Simulation summary

Crystal	Symmetry	Case	Method	Remark	Result
gas-phase dissociation SiH2(nBu) → SiH2 + nBu	-	-	ωB97M-V//ωB97X-D3(BJ)	not checked against measurements	bond dissociation energy at 0 K 2.50 eV
gas-phase reaction GaCl2(NEtMe) → GaHCl2 + MeN=CHMe	-	-	CCSD(T)//PBE0-D3(BJ)	not checked against measurements	activation enthalpy at 298 K (one step) 164.7 kJ/mol
1,3-dimethylimidazol-2-ylidene adsorbed on bare α-MoO3(010)	-	undissociated, 0.77 molecules/nm²	r²SCAN+rVV10	-	adsorption energy (negative if bound) -2.71 eV
alpha-Al2O3	R-3c	interstitial Ir, net spin 0 μB at charge +3 and 1 μB at charge +2, in a metastable form at charge +2	HISS	the same atoms are lower as another defect; such values missed their lab check	emission width at 0 K (electron capture at charge +3) 0.85 eV; emission width at 0 K (hole capture at charge +2) 0.83 eV
fluorine substituting for oxygen in amorphous InGaZnO$_4$ with a low density of 5.53 g/cm³	-	O site originally coordinated by two Ga (1.81, 1.90 Å) and one In (2.14 Å), Fermi level at the CBM, referenced to ½F$_2$ and ½O$_2$	r2SCAN	a learned potential made the glass; not checked against measurements; one site in one model	formation energy (charge +1) -1.38 eV
reaction of [Co(C$_2$H$_8$N$_2$)(H$_2$O)$_4$]²⁺ with C$_2$H$_8$N$_2$ in water to give [Co(C$_2$H$_8$N$_2$)$_2$(H$_2$O)$_2$]²⁺ and 2 H$_2$O	-	ligand, in any protonation state: ethylenediamine	r²SCAN-D4/SMD//B3LYP-D4 with 12 explicit outer waters	the same calculation in ωB97M-V/SMD missed its lab check; the method's mean absolute error on like measurements is 1.9 log units; a structure keeps a stray imaginary mode	log10 of the binding constant at 25 °C 7.9
amorphous indium zinc oxide with an atomic In:Zn ratio of 1:2	-	In atom (with a share of the trapped electrons; neighbours O at 2.24, 2.32, 2.48 and 2.54 Å; H at 2.06 Å; nearest metal In at 2.82 Å; 2.06 Å from the defect) at an O vacancy holding one H (charge -1; as H on metal; the missing O was bonded to 1 In and 2 Zn; nearest metals Zn at 1.8 Å, Zn at 2.0 Å, In at 2.2 Å, In at 3.2 Å and Zn at 3.3 Å)	LAK ΔSCF on r²SCAN geometries	not checked against measurements; a learned potential made the glass; it may ionize in a larger cell; metals trap two of the electrons, and in HSE06 such forms are almost never as stable as charge +1; without the cell's charged background, about 0.2 eV higher per unit of positive charge	core-level In 3d binding-energy shift (relative to its element's mean in the defect-free film) -0.03 eV
Hf(NEt2)4 adsorbed on TiN(111), with a full layer of O in the places of the next N, and H on one O in three	-	undissociated, 0.62 molecules/nm²	r²SCAN+rVV10	an idealized termination; at best metastable, as a reacted form is lower in r2SCAN+rVV10	deformation energy of the surface 0.16 eV; deformation energy of the adsorbate 0.39 eV; interaction energy of the deformed adsorbate and surface -1.99 eV; nonlocal dispersion term of the adsorption energy -1.07 eV
substitutional In impurity at a lattice site 4.4 Å beneath the (111) surface of Ir	-	-	rev-vdW-DF2	-	height of In above the clean surface's top atoms -4.38 Å; displacement of In from the lattice site 0.02 Å; distance from In to the nearest Ir 2.77 Å; Bader charge of In 0.88 e; largest displacement of a host atom 0.10 Å
gaseous Nb(NEt2)	-	name: (diethylamido)niobium	ωB97X-D3(BJ)	-	Hirshfeld charge on the Nb atom 0.14 e; Hirshfeld charge on the diethylamido ligand -0.14 e; Hirshfeld spin population on the Nb atom 3.85; Hirshfeld spin population on the diethylamido ligand 0.15
YNiIn	P$\bar{6}$2m	r2SCAN-optimized geometry	HSE06 + Boltzmann transport with a constant mean free path	the same calculation in r2SCAN missed its lab check; so anisotropic that a polycrystal's value can lie far from the mean	ordinary weak-field Hall coefficient at 295 K (negative if electron-like) (field along a) 0.454 ×10⁻¹⁰ m³/C; ordinary weak-field Hall coefficient at 295 K (negative if electron-like) (field along c) 5.22 ×10⁻¹⁰ m³/C; ordinary weak-field Hall coefficient at 295 K (negative if electron-like) (averaged over directions) 2.04 ×10⁻¹⁰ m³/C
wurtzite AlN with Lu on 16.7% of the cation sites	-	(0001) film at -3% biaxial strain, one quasi-random Al40Lu8N48 cell	PBEsol	the same calculation in r2SCAN+rVV10 missed its lab check	electromechanical coupling kt² 4.1 %
Si	-	v$_{\mathrm{Si}}$–Se$_{\mathrm{Si}}$ pair, charge -1, spin 1/2, about Cs symmetry, nucleus: Si with 4 Si at 2.36 to 2.40 Å, 4.12 Å from the atom with the most spin, mean of 2 alike	HSE06	sensitive to the k-mesh; rough, as it's sensitive to the k-mesh; the isotropic part lacks core polarization	principal ²⁹Si hyperfine value (smallest in size) -27.0 MHz; principal ²⁹Si hyperfine value (middle in size) -28.0 MHz; principal ²⁹Si hyperfine value (largest in size) -39.4 MHz
Ge (Fd-3m) with Al on 1.85% of the Ge sites (8.1×10²⁰ cm⁻³)	-	periodic array of neutral dopants, at the undoped r2SCAN lattice, no spin-orbit coupling, conduction band edge taken at L	r2SCAN	not checked against measurements	energy of the conduction valley at Γ relative to the band edge (undoped host) -0.062 eV; change on doping in the energy of the conduction valley at Γ relative to the band edge 0.021 eV; energy of the conduction valley at 0.81 of the way from Γ to X relative to the band edge (undoped host) 0.346 eV; change on doping in the energy of the conduction valley at 0.81 of the way from Γ to X relative to the band edge -0.023 eV
cubic BAs	F-43m	As on B's site, charge 0	r2SCAN	such values missed their lab check	initial-state As 3d binding-energy shift from the perfect crystal (one atom 0.0 Å from the defect's centre) 0.17 eV; initial-state As 3d binding-energy shift from the perfect crystal (mean over 3 atoms 2.4 Å from the defect's centre, the lower in value of 2 sorts there) 0.09 eV; initial-state As 3d binding-energy shift from the perfect crystal (one atom 2.4 Å from the defect's centre, the higher in value of 2 sorts there) 0.40 eV
gas-phase dissociative ionization e⁻ + Sn(nBu)Cl3 → SnCl3⁺ + nBu + 2 e⁻	-	-	B2GP-PLYP-D3(BJ)//ωB97X-D3(BJ)	not checked against measurements	thermochemical threshold energy at 0 K 11.54 eV